First-principles data

LuPb2 (space group I4/mmm), (101)-oriented surface, 14.5 Å film; HSE; density of states within about 0.2 eV of the Fermi level 0.539 states/eV per atom
Hf5MnRh4 (space group P4/mmm), (110)-oriented surface, 9.0 Å film; GGA-PBEsol (remark: doubtful); density of states within about 0.2 eV of the Fermi level 0.717 states/eV per atom
Ag3GeMg4 (space group R-3m), (11-20)-oriented surface, 11.6 Å film; r²SCAN; density of states within about 0.2 eV of the Fermi level 0.337 states/eV per atom
AuLaPd2 (space group Pmma), (001)-oriented surface, 13.7 Å film; HSE; density of states within about 0.2 eV of the Fermi level 0.328 states/eV per atom